formula  space group  method  result
intermetallic Sc2MgAl  #123  r2SCAN meta-GGA  hyperbolic bandwidth 0.00 eV; average imaginary part of the interband relative permittivity (800–2500 nm) 39
Y5Ru2Te2 (yttrium ruthenium telluride)  #64  r²SCAN+rVV10  average imaginary part of the interband relative permittivity (800–2500 nm) 26